DFT results

With ωB97M-V//r²SCAN+rVV10, we obtain for the ligand transfer F* + MoO2Cl2 → Cl* + MoO2FCl, which hands Cl to a top La atom (originally bonded to 9 F) on (0001) LaF3 (1.33 nm² supercell) (remark: r2SCAN+rVV10 missed its lab check on barriers; a higher saddle may lie on the way; a lower path may exist) a forward activation barrier starting from the adsorbed reactant of 0.16 eV and a transition-state energy vs. reactants at infinite separation of -1.27 eV.
With r²SCAN+rVV10, we obtain for the reaction H* + H* → H2(g) (recombinative desorption) at two bonded surface atoms (Ga-H and N-H) on otherwise clean GaN(10-10) with one Sc atom in the nearest like top site that isn't bonded to the site (1.32 nm² supercell) (remark: this method missed its lab check on barriers) an energy barrier of 2.46 eV and a ΔE‡_rev (adsorbed products) of 0.76 eV.
Calculations on the etch step (*Si)(*SiF)2SiF + HCl(g) → (*Si)(*SiF)SiClF + *SiHF (HCl breaking the Si-Si chain bond) on slab of Si(110) whose top-layer atoms are each capped with one F (cell area 1.25 nm²) with HSE06-D3(BJ)//r²SCAN+rVV10 (remark: r2SCAN+rVV10 missed its lab check on barriers) yield an E(TS) − E(adsorbed reactants) of 2.02 eV, a relative TS energy (separated reactants = 0) of 1.84 eV, an E_a,rev of 1.64 eV and an overall activation energy (maximum energy increase from any state to any subsequent state) of 2.02 eV.
Calculations on the reaction O-Ni(C5H5)* + H2O + H2O → O-Ni(OH)* + CpH + H2O (co-reactant's ligand exchange; following O-H* + NiCp2 → O-Ni(C5H5)* + CpH; the grafted Ni is bonded to one O of the surface) on alpha-cristobalite SiO2 (101) surface, single silanol coverage 4.9 /nm² (1.63 nm² supercell) with RPBE//r²SCAN+rVV10 (remark: r2SCAN+rVV10 missed its lab check on barriers; a higher saddle may lie on the way; a spin crossing wasn't calculated; the path was followed in a higher electronic state) yield a surface reaction barrier from the adsorbed reactant, E_act of 1.40 eV, a saddle-point energy relative to the separated reactants of 0.78 eV, a ΔE‡_rev (adsorbed products) of 0.85 eV and an energetic span of the reaction path, desorption included (largest rise from any state to a later one) of 1.40 eV.
Calculations on the ligand transfer Cl* + Zn(C2H5)2 → C2H5* + ZnCl(C2H5), which hands C2H5 to a top Zn atom (originally bonded to 4 Cl) on ZnCl2(100) (δ polymorph) (1.82 nm² supercell) with r²SCAN+rVV10 (remark: this method missed its lab check on barriers; a lower path may exist; the saddle may be that of another motion) yield a forward activation barrier starting from the adsorbed reactant of 0.66 eV, a transition-state energy vs. reactants at infinite separation of 0.12 eV, an energy barrier of the back reaction from an intermediate of 0.18 eV and an effective barrier including desorption, defined as the largest rise from any state to a later state of 1.06 eV.
Calculations on the reaction SiH3* → SiH2* + H* (further dissociation; following SiH4 → SiH3* + H*; the grafted Si is bonded to three Co of the surface) on bare Co(0001) (0.84 nm² cell) with r²SCAN+rVV10 (remark: not checked against measurements) yield an energy barrier of 0.05 eV and an E_a,rev of 0.13 eV.
With RPBE//r²SCAN+rVV10, we obtain for the reaction WF6 → WF5* + F* (dissociative adsorption) on Pt(111) clean surface (1.07 nm² supercell) (remark: r2SCAN+rVV10 missed its lab check on barriers; a higher saddle may lie on the way; its electronic state is in doubt) a surface reaction barrier from the adsorbed reactant, E_act of 1.81 eV, a saddle-point energy relative to the separated reactants of 2.11 eV, an E_a,rev of 0.25 eV and an overall activation energy, largest rise from any state to a later one of 2.11 eV.
With RPBE//r²SCAN+rVV10, we obtain for the etch step (*Ge)2(*GeH)Ge(OH) + HF(g) + H2O(g) → (*Ge)(*GeH)GeF(OH) + *GeH + H2O(g) (HF breaking the Ge-Ge back bond, with H2O as the proton's relay) on (100)-oriented germanium (2×1 surface, 1 OH + 1 H on each dimer, all OH on one side of the dimer row) (Ge centre, initial d(Ge–O) = 1.80 Å, d(Ge–Ge) = 2.44, 2.45, 2.52 Å, breaking the bond initially 2.44 Å long, 1.28 nm² cell) (remark: r2SCAN+rVV10 missed its lab check on barriers; a higher saddle may lie on the way) an E(TS) − E(adsorbed reactants) of 2.15 eV, a relative TS energy (separated reactants = 0) of 1.38 eV and a ΔE‡_rev (adsorbed products → TS) of 1.17 eV.
With r²SCAN+rVV10, we obtain for the reaction AlMe3 → AlMe2* + Me* (dissociative adsorption) on Cu(110) clean surface (1.08 nm² supercell) (remark: this method missed its lab check on barriers) a surface reaction barrier from the adsorbed reactant, E_act of 0.11 eV, a saddle-point energy relative to the separated reactants of -1.77 eV and an E_a,rev of 0.03 eV.
Calculations on the etch step PF3(g) → F (on 1 Al) + PF2 (on 1 O) (PF3 breaking its P-F bond) on bare a-Al2O3 (cell area 1.11 nm²) with r²SCAN+rVV10 (remark: not checked against measurements; one patch of a glass that a learned potential made) yield an E(TS) − E(adsorbed reactants) of 0.07 eV, a relative TS energy (separated reactants = 0) of -0.72 eV and an E_a,rev of 1.54 eV.
Calculations on the reaction WCl5 → WCl4* + Cl* (dissociative adsorption) on m-HfO2(-111) (clean) (1.31 nm² supercell) with RPBE//r²SCAN+rVV10 (remark: r2SCAN+rVV10 missed its lab check on barriers) yield a surface reaction barrier from the adsorbed reactant, E_act of 0.42 eV, a saddle-point energy relative to the separated reactants of -1.03 eV and an E_a,rev of 0.29 eV.
With HSE06-D3(BJ)//r²SCAN+rVV10, we obtain for the reaction O-Ti(OiPr)3* → O-TiH(OiPr)2* + Me2C=O (β-hydride elimination; following O-H* + Ti(OiPr)4 → O-Ti(OiPr)3* + iPrOH; the grafted Ti is bonded to one O and one OH of the surface) on hydroxylated anatase TiO2(001), with 4.7 terminal OH per nm² (1.28 nm² cell) (remark: not checked against measurements; the saddle may be that of another motion) an energy barrier of 2.28 eV and a ΔE‡_rev (adsorbed products) of 0.26 eV.